{"compound": "adsorbed SiH(CH3)3 on Ir(111)", "method": "detailed balance with unit sticking on r²SCAN+rVV10//rev-vdW-DF2", "remark": "the same calculation in rev-vdW-DF2 missed its lab check on binding energies", "log10 of the thermal desorption rate constant k_des in s⁻¹ at 200 °C": 9.2, "log10 of the thermal desorption rate constant k_des in s⁻¹ at 300 °C": 10.2, "log10 of the thermal desorption rate constant k_des in s⁻¹ at 400 °C": 10.8}
{"compound": "HCN(ads) → CH(ads) + N(ads) on C54-TiSi2(131) (Si/Ti termination, a < b < c)", "method": "harmonic transition-state theory on r²SCAN+rVV10//rev-vdW-DF2", "remark": "the same calculation in rev-vdW-DF2 missed its lab check on barriers; the surface itself rearranges", "log10 of the rate constant of the forward reaction in s⁻¹ at 200 °C": 7.5, "log10 of the rate constant of the forward reaction in s⁻¹ at 300 °C": 8.5, "log10 of the rate constant of the forward reaction in s⁻¹ at 400 °C": 9.2}